{"compound": "Sc8N5", "space_group": "R-3m", "system": "neutral interstitial Sc (Sc_i), supercell of 52 atoms", "method": "DFT-r2SCAN", "density of states within about 0.4 eV of the Fermi level [states/eV per atom]": 0.403}
{"compound": "Mg6TeSe5", "space_group": "C2/m", "method": "HSE12", "bulk modulus [GPa]": 63}
{"compound": "ordered Ba0.75Sr0.25Mg", "space_group": "P4/mmm", "system": "neutral Ba-on-Mg antisite defect (Ba_Mg) (14-fold site), vs. pure elements, 32 atoms/cell", "method": "LAK", "remark": "doubtful: it includes the strain energy of another functional's geometry", "formation energy [eV]": 0.67}
{"compound": "MnCr2O8", "system": "2D form", "method": "DFT-PBEsol", "largest spin moment on one atom [μB]": 2.312}
{"compound": "Hf3Fe2In3", "space_group": "P31m", "system": "Ga substituting for In, 1 in 9", "method": "BLYP", "remark": "doubtful: it includes the strain energy of another functional's geometry", "substitution energy [eV]": -0.51}
{"compound": "La2Pt2SiGe3", "space_group": "Amm2", "method": "DFT-r2SCAN", "formation energy [eV/atom]": -1.02}
{"compound": "Ir3Ga2Al", "space_group": "P4/mmm", "method": "DFT-HSE06", "remark": "doubtful: it includes the strain energy of another functional's geometry", "formation energy [eV/atom]": -0.77}
{"compound": "Nb3Mn2Ru", "space_group": "P4/mmm", "system": "substitutional Hf on the Nb site (Hf_Nb) (next to 8 Mn and 6 Nb), 1 of 12 replaced", "method": "DFT-r2SCAN", "substitution energy [eV]": -0.51}